Simulation summary

N$_{5}$Sc$_{4}$Ta (space group P6$_{3}$/mmc, no. 194), (10$\bar{1}$3) slab | r2SCAN meta-GGA | surface energy: 2.73 J/m²
R-Nb2O5 (space group C2/m), (311) surface | r2SCAN meta-GGA | surface energy: 0.61 J/m²
Zr2RhAl3 (space group R-3m), (20-25) surface | r2SCAN meta-GGA | surface energy: 2.04 J/m²
BaO$_{3}$Sr$_{2}$ (space group P$\bar{3}$m1, no. 164), (10$\bar{1}$1) slab | r2SCAN meta-GGA | surface energy: 0.70 J/m²
Bi$_{2}$Ge$_{2}$S$_{5}$ (space group Pnma, no. 62), (201) slab | r2SCAN+rVV10 (remark: may be polar) | surface energy: 0.36 J/m²
O$_{4}$VZr (space group P2/c, no. 13), (111) slab | r2SCAN meta-GGA | surface energy: 1.25 J/m²
Bi$_{2}$K$_{4}$Zn (space group C222$_{1}$, no. 20), (001) slab | r2SCAN+rVV10 | surface energy: 0.29 J/m²
Mg$_{2}$SSe (space group Pna2$_{1}$, no. 33), (110) slab | r2SCAN meta-GGA | surface energy: 0.57 J/m²
CdSnAsP (space group Cc), (31-2) surface | r2SCAN meta-GGA | surface energy: 0.65 J/m²
TlTeS (space group P1), (01-2) surface | r2SCAN+rVV10 | surface energy: 0.35 J/m²
Fe$_{4}$Zn (space group R$\bar{3}$m, no. 166), (10$\bar{1}$0) slab | r2SCAN meta-GGA | surface energy: 2.28 J/m²
HfPrSbO6 (10-11) surface (space group P312) | r2SCAN meta-GGA | surface energy: 1.11 J/m²
H$_{4}$SrZn (space group I4$_{1}$/a, no. 88), (114) slab | r2SCAN meta-GGA | surface energy: 0.44 J/m²
Al$_{2}$Fe$_{8}$Si (space group C2/m, no. 12), (112) slab | r2SCAN meta-GGA | surface energy: 2.13 J/m²
GeMn$_{2}$ (space group P6$_{3}$/mmc, no. 194), (10$\bar{1}$0) slab | r2SCAN meta-GGA | surface energy: 1.32 J/m²
GaPtTi$_{2}$ (space group P4/mmm, no. 123), (211) slab | r2SCAN meta-GGA | surface energy: 1.86 J/m²